Computed values

[transition-state theory on HSE06-D3(BJ)//r2SCAN+rVV10] a-SiO2 (4.1 OH/nm²), reaction O-H* + Ru(acac)3 → O-Ru(acac)2* + Hacac (Ru(acac)3 = tris(acetylacetonato)ruthenium) at a full inhibitor layer of bis(dimethylamino)dimethylsilane (bound by SiMe2(NMe2)2 + H* → SiC4H12N* + C2H7N; 2.1 per nm²), cell footprint 1.45 nm², gas pressure set to 10 Pa (remark: not checked against measurements; crowded by its periodic images; one patch of a glass that a learned potential made; the slab has a lower form; with estimated vibrations): log10 of the site-normalized net reaction rate in s⁻¹ at 150 °C, with competing channels neglected = -34.6, log10 of the site-normalized net reaction rate in s⁻¹ at 250 °C, with competing channels neglected = -28.9, log10 of the site-normalized net reaction rate in s⁻¹ at 350 °C, with competing channels neglected = -25.0
[DFT (r2SCAN)] ZnInGaO4 in R3m, P_Ga defect: Bader charge of the P atom in charge state +2 = 3.77 e